DFT results

bcc gold; r2SCAN+rVV10; N(E) within ~0.2 eV of E_F 0.270 states/eV per atom; Fermi velocity averaged over the Fermi surface 14.70 10⁵ m/s; elastic stiffness constant C11 153.8 GPa; elastic stiffness constant C12 163.6 GPa; elastic stiffness constant C44 60.54 GPa
FeRuCo3Ni3 in P-4m2, +2% uniaxial strain along [100], other dimensions held; PBE; N(E) within ~0.2 eV of E_F 1.137 states/eV per atom; DOS spin polarization near E_F -19.55 %; largest local magnetic moment (spin contribution) 2.770 μB; E_strained − E_unstrained 3.156 meV/atom; applied uniaxial stress (σ > 0 for tension) 4.986 GPa
L12 PtNi3 in Pm-3m; PBEsol; N(E) within ~0.2 eV of E_F 1.605 states/eV per atom; Fermi velocity averaged over the Fermi surface 2.584 10⁵ m/s; DOS spin polarization near E_F -62.39 %; VRH shear modulus G 104.0 GPa; Hill-averaged Young's modulus 272.3 GPa; elastic stiffness constant C11 323.6 GPa
Zr2InC MAX phase in P6_3/mmc, (0001) biaxial strain, ε = +1.5%; r2SCAN+rVV10; N(E) within ~0.2 eV of E_F 0.264 states/eV per atom
ordered Si0.5Sn0.5 in P-3m1; revTPSS (remark: doubtful); N(E) within ~0.2 eV of E_F 0.269 states/eV per atom
Ta3Si in Pm-3n, in the V3Si lattice; LDA; N(E) within ~0.2 eV of E_F 0.719 states/eV per atom
InBP2 in R3m, -2% biaxial strain in the (0001) plane; r²SCAN; N(E) within ~0.2 eV of E_F 0.080 states/eV per atom
siderite (FeCO3) in R-3c, spins alternating (0001) planes; PBEsol; N(E) within ~0.2 eV of E_F 1.123 states/eV per atom; largest local magnetic moment (spin contribution) 3.518 μB; total energy with respect to the ferromagnetically initialised solution 19.33 meV per Fe atom [expt.: FeCO3 (calcite type, R-3c): ordered moment = 5 μB (for Fe, neutron diffraction)]
NbV2MoSe6 in R3; SCAN (remark: doubtful); N(E) within ~0.2 eV of E_F 0.289 states/eV per atom; DOS spin polarization near E_F 7.24 %; largest local magnetic moment (spin contribution) 2.097 μB
ZrMoN2 in P-6m2, (0001) biaxial strain, ε = -0.75%; LDA; N(E) within ~0.2 eV of E_F 0.265 states/eV per atom
TaCSi in P3212; r²SCAN; N(E) within ~0.2 eV of E_F 0.321 states/eV per atom
Ta3TiC4 in Pm-3m; rSCAN; N(E) within ~0.2 eV of E_F 0.287 states/eV per atom
Co2Ni2Cu in R3m, (0001) biaxial strain, ε = +1.5%; PBE; N(E) within ~0.2 eV of E_F 1.058 states/eV per atom; DOS spin polarization near E_F -68.71 %; largest local magnetic moment (spin contribution) 1.661 μB
Ag2Ga2SSe3 in P3m1; PBE+D3(BJ); N(E) within ~0.2 eV of E_F 0.520 states/eV per atom
BaCaNb2O6 in P4/mmm, (001) biaxial strain, ε = -4.5%; r2SCAN+rVV10 (remark: doubtful); N(E) within ~0.2 eV of E_F 0.232 states/eV per atom
technetium mononitride (TcN) in Pm-3m; LAK; N(E) within ~0.2 eV of E_F 0.651 states/eV per atom
TaAsCl, ultrathin sheet, +3.2% uniaxial strain along the shortest lattice vector; PBE (remark: doubtful: the cells may differ in a second way, such as a distortion that only some of them made, so their differences needn't come from the stated change); N(E) within ~0.2 eV of E_F 0.429 states/eV per atom; E_strained − E_unstrained -10.04 meV/atom; uniaxial stress (tension positive) -1.462 N/m
zirconium dihydride (ZrH2) in I4_1/amd; revTPSS; N(E) within ~0.2 eV of E_F 0.482 states/eV per atom
IrNiSi2 in Pmn2_1, (001) biaxial strain, ε = +3%; rSCAN; N(E) within ~0.2 eV of E_F 0.182 states/eV per atom
CGe2Si2 in R3m, pressurized to 1 GPa; RPBE; N(E) within ~0.2 eV of E_F 0.143 states/eV per atom
Ti2TaNbN4 in P2/m, pressurized to 4 GPa; PBEsol; N(E) within ~0.2 eV of E_F 0.432 states/eV per atom
ordered NiAs0.5Sb0.5 in P-6m2, pressurized to 4 GPa; PBE+D2; N(E) within ~0.2 eV of E_F 0.484 states/eV per atom; Fermi velocity averaged over the Fermi surface 6.076 10⁵ m/s
trimolybdenum silicide (Mo3Si) in Fm-3m; PBE; N(E) within ~0.2 eV of E_F 0.733 states/eV per atom; Fermi velocity averaged over the Fermi surface 4.419 10⁵ m/s
Ti3MoSi3Ge in Pmm2, (100) biaxial strain, ε = +2.4%; WC; N(E) within ~0.2 eV of E_F 0.630 states/eV per atom
Co2AgPd2Si5 in P4mm; LDA; N(E) within ~0.2 eV of E_F 0.518 states/eV per atom
AlCu in Pm-3m, pressurized to 4 GPa; optB86b-vdW; N(E) within ~0.2 eV of E_F 0.316 states/eV per atom
NbMoNi4Al2 in P4/mmm, shear strain of +1.5% between the [001] and [100] directions; PBEsol; N(E) within ~0.2 eV of E_F 0.607 states/eV per atom; E_strained − E_unstrained 0.921 meV/atom; shearing stress 1.549 GPa
TaVS5 in I4mm, in the TaNbS5 lattice; LDA; N(E) within ~0.2 eV of E_F 0.623 states/eV per atom; largest local magnetic moment (spin contribution) 0.000 μB
VPt2Se6 in C2/m, biaxially strained by -4.5% in the (001) plane, cell otherwise fixed; PBE+D3(BJ); N(E) within ~0.2 eV of E_F 0.445 states/eV per atom; DOS spin polarization near E_F 65.68 %; largest local magnetic moment (spin contribution) 1.307 μB; E_strained − E_unstrained 51.98 meV/atom; average in-plane stress (tensile positive) -9.883 GPa
CrTiHfN3 in I4mm, +6.75% shear strain between [110] and [001]; PBEsol; N(E) within ~0.2 eV of E_F 0.350 states/eV per atom; DOS spin polarization near E_F -7.87 %; largest local magnetic moment (spin contribution) 2.096 μB; E_strained − E_unstrained 16.56 meV/atom; shearing stress 7.970 GPa
Ni3Fe in R-3m, -1.5% biaxial strain in the (0001) plane; PBE; N(E) within ~0.2 eV of E_F 1.180 states/eV per atom; Fermi velocity averaged over the Fermi surface 2.816 10⁵ m/s; DOS spin polarization near E_F -59.52 %; largest local magnetic moment (spin contribution) 2.310 μB [expt.: unstrained Ni3Fe (Pm-3m): ordered moment = 3 μB (for Fe, ordered alloy, approximate value, neutron scattering)]
LuTiSeO6 in P312, pressurized to 8 GPa; PBE (remark: doubtful: the average over energy may be far from the value at the Fermi level itself, and can even change the other way); N(E) within ~0.2 eV of E_F 0.474 states/eV per atom